Simulation summary

- rhombohedral ordered Mg$_{0.4}$Cd$_{0.6}$S [R3m, no. 160], at p = 1 GPa: r2SCAN change in volume -1.592 %
- cubic TaTiW$_{2}$ [Fm$\bar{3}$m, no. 225]: r2SCAN phonon-limited resistivity at 300 K 12 μΩ cm
- CaCAs2 [R-3m]: LDA volume 28 Å³/atom
- tetragonal CuTa$_{2}$Sb$_{3}$ [P$\bar{4}$m2, no. 115]: LDA elastic constant C33 275.3 GPa, elastic constant C44 89.94 GPa, Poisson's ratio (Hill average) 0.258, longitudinal speed of sound in a polycrystal 4.770 km/s, transverse speed of sound in a polycrystal 2.722 km/s, elastic Debye temperature 337.8 K
- monoclinic AgHgPTe$_{4}$ [Pc, no. 7]: HSE06 computed smallest direct gap 1.141 eV
- trigonal CsScCdF$_{6}$ [P312, no. 149]: GW (G₀W₀@r²SCAN) computed smallest direct gap 8.897 eV
- cubic ZnO$_{2}$, +1% isotropic strain within the (001) plane: HSE06 volume 10 Å³/atom
- orthorhombic BaY$_{2}$O$_{4}$ [Cmcm, no. 63]: PBEsol elastic Debye temperature 420.2 K
- orthorhombic FeF$_{4}$ [Cmmm, no. 65], under uniaxial strain of +1.5% in the [100] direction, other dimensions fixed: rVV10 (remark: not the ground state) highest zone-centre vibration of the computed cell 748.1 cm⁻¹, largest spin moment on one atom 3.013 μB, energy relative to the unstrained cell 0.234 meV/atom, uniaxial stress, positive in tension 0.242 GPa
- triclinic Al$_{2}$SeSCl$_{2}$ [P$\bar{1}$, no. 2]: LDA bulk modulus 21 GPa
- orthorhombic Zr$_{2}$AuGa [Cmmm, no. 65]: HSE03 computed band gap 0.0 eV
- Ba3SrTa2O9 [P-3m1]: r²SCAN+D3(BJ)-ATM energy of formation -3.3 eV/atom
- tetragonal BaCdTe$_{2}$ [I$\bar{4}$m2, no. 119]: PBEsol hole mass (harmonic mean over directions) 0.226 m_e, shear modulus (Hill average) 16.14 GPa, Young's modulus (Hill average) 42.45 GPa, elastic constant C11 70.73 GPa, elastic constant C12 14.49 GPa
- monoclinic PdAu$_{4}$Sn [C2/m, no. 12], +2.25% isotropic strain within the (010) plane: PBEsol (remark: without LO-TO splitting) top optical phonon 143 cm-1
- tetragonal Pt$_{2}$CoIn [P4/mmm, no. 123]: PET-OMat-S (machine-learned potential) lowest optical phonon at the zone centre (negative if imaginary) 80.06 cm⁻¹
- NbIrPb [F-43m]: optB88-vdW bulk modulus 154 GPa
- tetragonal ordered Mg$_{0.25}$Cd$_{0.25}$Zn$_{0.5}$O [P$\bar{4}$2m, no. 111]: r2SCAN (remark: without LO-TO splitting) top optical phonon 530 cm-1
- tetragonal Na$_{2}$PH [I4mm, no. 107]: MS2 computed band gap 1.8 eV
- rhombohedral Pb$_{3}$SnS$_{4}$ [R$\bar{3}$m, no. 166], -1.2% isotropic strain within the (0001) plane: LDA energy relative to the unstrained cell 2.025 meV/atom, mean in-plane stress, positive in tension -1.139 GPa
- monoclinic HfNbV$_{2}$C$_{4}$ [P2/m, no. 10], in the HfNbTi$_{2}$C$_{4}$ lattice: r2SCAN computed band gap 0.0 eV
- Ta3Ru [Pm-3n]: r2SCAN density 15.81 g/cm³, mean distance to the nearest neighbour 2.643 Å, lattice constant a 5.134 Å, shortest distance from Ru to another atom 2.870 Å
- BaSnSb2O8 [P-3m1]: HISS+SOC computed smallest direct gap 4.134 eV
- trigonal PbCdSnSe$_{3}$ [P3m1, no. 156]: PBEsol elastic constant C44 29.67 GPa, Poisson's ratio (Hill average) 0.323, longitudinal speed of sound in a polycrystal 3.548 km/s, transverse speed of sound in a polycrystal 1.813 km/s, elastic Debye temperature 205.1 K
- orthorhombic CaS$_{3}$ [Aea2, no. 41]: HSE06 density 2.501 g/cm³, mean distance to the nearest neighbour 2.261 Å, lattice constant a 6.786 Å, lattice constant b 7.751 Å, lattice constant c 6.880 Å, mean distance from the Ca site to its 9 nearest neighbours 3.058 Å
- hexagonal Nb$_{3}$Co$_{2}$Ga$_{3}$ [P$\bar{6}$2m, no. 189]: PBEsol lowest optical phonon at the zone centre (negative if imaginary) 125.9 cm⁻¹
- rhombohedral ordered Ba$_{0.5}$Sr$_{0.5}$Se$_{0.5}$Te$_{0.5}$ [R3m, no. 160]: SCAN+rVV10 hole mass (harmonic mean over directions) 0.466 m_e
- monoclinic KHS [P2$_{1}$/m, no. 11], -1.2% isotropic strain within the (001) plane: r2SCAN energy relative to the unstrained cell 0.914 meV/atom, mean in-plane stress, positive in tension -0.542 GPa
- orthorhombic TaPt [Cmcm, no. 63]: PBEsol density 19.14 g/cm³, mean distance to the nearest neighbour 2.739 Å, lattice constant a 2.787 Å, lattice constant b 10.40 Å, lattice constant c 4.501 Å, mean distance from the Ta site to its 9 nearest neighbours 2.781 Å
- tetragonal Hf$_{2}$PdSb$_{3}$ [P$\bar{4}$m2, no. 115]: r2SCAN (remark: without LO-TO splitting) top optical phonon 173 cm-1
- orthorhombic ordered Sc$_{0.5}$In$_{0.25}$Ga$_{0.25}$N [Amm2, no. 38], under uniaxial strain of -3.6% in the [100] direction, other dimensions fixed: r2SCAN computed smallest direct gap 2.387 eV
- rhombohedral AgAlS$_{2}$ [R$\bar{3}$m, no. 166]: r2SCAN energy of formation -0.9 eV/atom
- tetragonal ZrPdGe$_{2}$ [P4/nmm, no. 129]: HSE06 volume 17 Å³/atom